Simulation summary

According to GGA-PBE, MnSe in I-4m2 (+1% biaxial strain in the (110) plane) has a magnetic moment of 0.00 μB per atom.
According to DFT-LDA, Pd3Fe2Mn in P4/mmm (+1.5% shear strain between [001] and [100]) has a magnetic moment of 1.73 μB per atom.
According to r2SCAN meta-GGA, AgCo in Pm-3m has a magnetic moment of 0.98 μB per atom.
According to revTPSS, CrTaN2 in P4/mmm has a magnetic moment of 0.60 μB per atom.
According to GGA-PBE, Ca3Mg3FeP4 in P63mc has a magnetic moment of 0.21 μB per atom.
At the WC level, HfMnSi in P63/mmc (on the lattice of BeHfSi) shows a magnetic moment of 0.00 μB per atom.
According to r2SCAN meta-GGA, VCo3CaO8 in R-3m has a magnetic moment of 0.00 μB per atom.
At the PW91 level, Co2PCl in P-4m2 shows a magnetic moment of 0.35 μB per atom.
According to GGA-PBEsol, half-Heusler NiErSb has a magnetic moment of 0.94 μB per atom.
At the r2SCAN meta-GGA level, MnCoNi in P3m1 (+3% biaxial strain in the (0001) plane) shows a magnetic moment of 1.89 μB per atom.
According to GGA-PBEsol, Bi2OsFeI2 in P2/m (+3% biaxial strain in the (100) plane, other dimensions held) has a magnetic moment of 0.29 μB per atom.
At the GGA-PBEsol level, TaRuPb2O6 in Fm-3m (at 4 GPa) shows a magnetic moment of 0.09 μB per atom.